Simulation summary

α-cristobalite aluminum phosphate by r2SCAN meta-GGA → shear elastic modulus 31 GPa, modulus of elasticity in tension 51 GPa [lab value: AlPO4 (berlinite, P3121): shear modulus 33 GPa (298 K, isotropic average, constant electric field)]
tetragonal ScCa₃PS₃ (No. 123) by r2SCAN meta-GGA → shear elastic modulus 50 GPa, modulus of elasticity in tension 120 GPa